First-principles data

compound; space group; case; functional; remark; result
zinc-blende SiGe; F-43m; Hg on Si's site, an ordered alloy, net spin 2 μB at charge 0 and 1 μB at charge -1; HISS; "the spin is unsure; this method missed its lab check"; "trap level E_t − E_v (0/-) 0.45 eV; trap depth E_c − E_t (0/-) 0.90 eV"
a-Si3N4 surface bearing 4.3 NH2 groups and 4.3 NH groups per nm²; -; reaction N-H* + AlEt3 → N-AlEt2* + C2H6 (AlEt3 = triethylaluminium), simulation cell cross-section 1.16 nm²; r2SCAN+rVV10; "one patch of a glass that a learned potential made; the slab has a lower form"; "d_TS(H–C) of the bond formed in the reaction 1.46 Å; d_TS(Al–N) of the bond formed in the reaction 1.86 Å; d_TS(N–H) of the bond cleaved in the reaction 1.27 Å; d_TS(Al–C) of the bond cleaved in the reaction 2.19 Å; lower bound for the imaginary normal-mode frequency of the first-order saddle point 1019 cm⁻¹; zero-point correction to the TS energy referenced to the separated reactants -0.01 eV"
gas-phase dissociation TiMeF3 → TiF3 + CH3; -; -; B2GP-PLYP-D3(BJ)//ωB97X-D3(BJ); not checked against measurements; BDE at 0 K 2.43 eV
nitrogen–argon neutral-atom pair in isolation; -; lowest-lying state found, measured from the free-atom dissociation limit; scalar-relativistic MP2; not checked against measurements; "interatomic potential energy U(r) at r = 0.35 Å 860.7 eV; interatomic potential energy U(r) at r = 0.4 Å 620.3 eV; interatomic potential energy U(r) at r = 0.45 Å 464.1 eV; interatomic potential energy U(r) at r = 0.5 Å 357.9 eV; interatomic potential energy U(r) at r = 0.6 Å 220.2 eV; interatomic potential energy U(r) at r = 0.7 Å 130.0 eV"
silanol-terminated SiO2 (α-cristobalite, (101) face) with 4.9 single ≡Si–OH sites per nm²; -; "C atom (in C12H16HfN; bonded to 3 H and C; one of 2 alike) of the adsorbed product of the step O-Hf(MeCp)2(OMe)* + NH3 → O-Hf(MeCp)2(NH2)* + MeOH (earlier: Hf(MeCp)2Me(OMe) binds at O-H and loses Me as CH4), at a coverage of 0.61/nm²"; r2SCAN+rVV10; the product may have lower forms; "interatomic distance between bonded C and H atoms 1.09 Å; length of the C–C bond 1.49 Å; z coordinate relative to the highest non-hydrogen atom of the slab without adsorbate 3.1 Å"
amorphous Al2O3 with 7.2 OH per 100 Å² of surface; -; butylsilane adsorbed, simulation cell cross-section 1.11 nm²; transition-state theory on optB88-vdW//r2SCAN+rVV10; "not checked against measurements; includes a surface proton's move; one patch of a glass that a learned potential made; the slab has a lower form"; "Arrhenius activation energy E_a,des for desorption of the intact molecule, T = 250 °C 0.80 eV; log10 of the molecular desorption rate constant in s⁻¹ at 150 °C 8.0; log10 of the molecular desorption rate constant in s⁻¹ at 250 °C 9.9; log10 of the molecular desorption rate constant in s⁻¹ at 350 °C 11.1; log10 of the molecular desorption rate constant in s⁻¹ at 450 °C 12.0"
gaseous Si(NMe2)2(OiPr); -; name: bis(dimethylamido)(isopropoxo)silicon; PBE0-D3(BJ)//ωB97X-D3(BJ); not checked against measurements; "ionisation energy (vertical) 6.70 eV; adiabatic ionisation energy 5.25 eV; VEA 0.20 eV; adiabatic electron affinity (AEA) 1.04 eV; vertical detachment energy of the anion 1.68 eV"
gaseous Me2O; -; name: dimethyl ether; r2SCAN-D4//ωB97X-D3(BJ); this method's mean absolute error is over its lab check's limit; ionisation energy (vertical) 9.78 eV
one Bi atom on free-standing pristine monolayer 1T-ZrS2; -; -; HSE06+rVV10 on r2SCAN+rVV10 geometries; "not checked against measurements; may not be converged"; energy barrier for passing through the monolayer from the landing site 3.52 eV
2H-WS2 (P63/mmc) with P on 1.56% of the S sites (5.7×10²⁰ cm⁻³); -; bulk layered crystal, periodic array of neutral dopants, at the undoped r2SCAN+rVV10 lattice, site symmetry 3m; r2SCAN+rVV10; not checked against measurements; "average distance from P to its nearest neighbors 2.431 Å; displacement of the P atom from its ideal lattice site 0.05 Å; mean bond distance between the atom to be replaced and its first neighbours in the perfect host crystal 2.409 Å"
diamond cubic Si; Fd-3m; interstitial N, in its lowest form at each charge; HSE06; -; "minimum principal component of the elastic dipole tensor, charge state -1, Fermi level at the valence band maximum (positive for expansion) 0.5 eV; median eigenvalue of P_ij for q = -1 and E_F = E_v (positive = lattice expansion) 0.6 eV; largest principal value of the elastic dipole tensor in charge state -1 with the Fermi level at the VBM (positive for lattice expansion) 17.6 eV"
4H-SiC; P63mc; P on Si's site next to interstitial O, 4H polytype, charge 0, spin 1/2, on the hexagonal site of Si, about Cs symmetry, nucleus: Si with 4 C at 1.84 to 1.88 Å, 2.75 Å from the atom with the most spin; DD-PBE0 on HSE06 geometries; this charge is never the stable one; Voronoi spin population of the atom 0.026 electrons